Calculated properties

r2SCAN+rVV10 gives one N2 molecule in amorphous Ga2O3 (at one cell's lowest site, centred 2.19 Å from the nearest atom of the undisturbed glass, closest contact N to O 2.51 Å) (remark: not checked against measurements; a learned potential made the glass; bonds of the glass change) an insertion energy (from the gas phase, negative when bound) of 0.94 eV and a ZPE correction to the solution energy of 0.06 eV.

DFT-HSE06 predicts that Ca-Nb co-doped wurtzite GaN with 8.33% Ca and 4.17% Nb on the cation sites (zero external stress, random alloy modelled by one Ga42Ca4Nb2N48 SQS) (remark: this method missed its lab check) has a theoretical E_gap (counting any defect levels) of 2.84 eV.

DFT-r2SCAN predicts that an O atom (bonded to 3 In and 1 Zn; 2.80 Å from the defect) at an O vacancy with two H 4.1 and 4.2 Å away (charge 0; as two H on metals; the missing O was bonded to 4 In; the metals nearest to the vacant site are In at 2.3 Å, In at 2.6 Å, In at 2.6 Å, In at 2.8 Å and Zn at 3.0 Å) in amorphous InZnO_x (In/Zn = 1/2) (remark: not checked against measurements; a learned potential made the glass; with the core hole its sign may differ) has an initial-state O 1s core-level shift (CLS) from the mean O binding energy in the defect-free film of 0.14 eV and an initial-state contribution to the O 1s binding energy shift, referenced to the same atom with no defect present of 0.14 eV.

harmonic transition-state theory on rev-vdW-DF2 gives dissociation of adsorbed CCHCHCHC into adsorbed CHCHC and CHC on the Al-terminated (110) surface of D0₂₃ ZrAl3 (remark: this method missed its lab check on barriers) a 200 °C forward rate constant, log10(k/s⁻¹) of 1.2, a 300 °C forward rate constant, log10(k/s⁻¹) of 3.2, a 400 °C forward rate constant, log10(k/s⁻¹) of 4.6 and a log10 of the reverse rate constant in s⁻¹ at 300 °C, per site at unit coverages of 5.3.

DFT-r2SCAN predicts that Fe migration by the interstitial mechanism in WC (P-6m2) (remark: not checked against measurements) has an in-plane migration barrier, (001) plane of 2.95 eV, an upper bound on the migration barrier for three-dimensional diffusion of 4.47 eV and a transition-state solution energy of Fe, highest saddle, vs. elemental bulk Fe of 9.41 eV.

r2SCAN+rVV10 predicts that the reaction H2O → OH* + H* (dissociative adsorption) on W(110), with half a layer of O in threefold hollows (2×1) (1.13 nm² cell) (remark: not checked against measurements) has an E_ads of the unreacted molecule (negative = bound) of -0.74 eV, a ΔE_rxn from the separated reactants to the product of -0.48 eV and an energy of the product at the best site found, relative to the separated reactants of -1.85 eV.

optB88-vdW//rev-vdW-DF2 gives the reaction TiO(a) → Ti(a) + O(a) on TiN(100) with a mixed N/Ti termination (remark: this method puts whole depositions too far uphill) a reaction energy for separately adsorbed reactants and products of 2.11 eV.

DFT (LDA) gives a bilayer of GaSe-type GaInSe2 (Se-In-Ga-Se from the bottom) on ZrSe2 in AbC AbbA stacking (bottom-up stacking notation, uppercase anions, strained into a commensurate 1×1 cell) (remark: not checked against measurements) a valence-band maximum (VBM) vs. vacuum above the slab of -5.474 eV and an energy of the conduction band bottom with the top-side vacuum level set to zero of -5.056 eV.

HSE06 ΔSCF predicts that an O atom (bonded to 2 Si at 1.63 to 1.65 Å with an angle of 168°; 5.4 Å from the defect's centre; 0.5 Å into the amorphous Si4O5N2 from the interface) at an N vacancy (charge -1; 1.6 Å into the amorphous Si4O5N2 from the interface) in a stack of Si4O5N2 film on the Si(001) substrate (remark: atoms' shifts narrowly missed their lab check; one small model of the interface) has a ΔEB(O 1s) referenced to the average line position inside the a-Si4O5N2 layer without the defect of -1.18 eV.

PBEsol + non-self-consistent spin-orbit coupling on rescaled r2SCAN geometries predicts that a free-standing 0.66 nm thick (0001) film of TaSi2 (P6222) (3 atomic layers, 300 K, current along [11-20]) (remark: not checked against measurements) has a G_ball/W of 5.75 G₀/nm, a ballistic conductance per unit area of 0.681 ×10¹⁵ S/m², a ballistic conductance per unit area relative to bulk of 1.83 and a (σ/τ)/(σ/τ)_bulk at equal constant τ of 1.52.

PBE0-D3(BJ)//ωB97X-D3(BJ) predicts that an intermediate of the gas-phase ligand exchange NbH3Cp2 + AlCl3 → NbH3CpCl + AlCpCl2 (singlet state, old and new bonds both present) (remark: not checked against measurements) has a H(298 K) − ΣH(free reactants, 298 K) of 23.4 kJ/mol.

ωB97M-V//ωB97X-D3(BJ) predicts that the gas-phase reaction YCl2(NiPr2)⁺ → YCl(NiPr2)⁺ (rearranged) + Cl (remark: not checked against measurements) has a dissociation energy (T = 0 K) of 3.30 eV.

optB88-vdW//rev-vdW-DF2 predicts that Ru(C6H6)(chd)* → Ru(cyclo[CCHCHCHCHCH])(chd)* + H* on the Ru(10-15) surface carrying 5.9 adsorbed NH per nm² (1.69 nm² cell, chd: 1,3-cyclohexadiene) (remark: the same calculation in rev-vdW-DF2 missed its lab check on clean surfaces' barriers; the layer rearranges into a higher form than its reference, and a lower one may exist; the search may have missed a lower arrangement of the layer) has an energy barrier for the surface reaction from the adsorbed initial state of 0.66 eV, a transition-state energy referenced to the vapour-phase reactant of -1.45 eV and a change in transition-state energy from the clean surface, with both energies relative to the gas of 2.06 eV.

r2SCAN ΔSCF on r2SCAN+rVV10 geometries gives an F atom (bonded to C, and to Ta of the surface) of intact adsorbed CHF3 on TaN(100) (cubic, clean, distorted) (adsorption density 0.65 nm⁻²) (remark: its lab check passed, but had no case like this; the thin slab distorts; the surface is metastable, as it has a lower form; the slab is probably too thin, so it may be 0.4 eV off) a F 1s binding energy (referenced to the Fermi level, calibrated to one measured line) of 689.28 eV.

HSE06 on r2SCAN geometries predicts that InSb (F-43m) with Ca on 3.12% of the In sites (4.5×10²⁰ cm⁻³) (periodic array of neutral dopants, at the undoped r2SCAN+rVV10 lattice, no spin-orbit coupling) (remark: not checked against measurements) has a Fermi velocity relative to that of the undoped band, corrected for supercell zone folding of 0.89, an unfolded-band spectral weight at kF of 92 %, a calcium admixture in the band at the Fermi energy of 1.3 % and a replaced-atom character of the undoped band at the Fermi surface of 0.6 %.

r2SCAN+rVV10 on rescaled r2SCAN geometries gives the F_i defect in N5Ta4 (No. 87) (lowest-energy site, F coordinated by 6 N and 3 Ta, F from HF with H2 as by-product) (remark: not checked against measurements) a heat of solution without zero-point correction of 2.69 eV and an impurity solution energy after r2SCAN zero-point correction of 2.65 eV.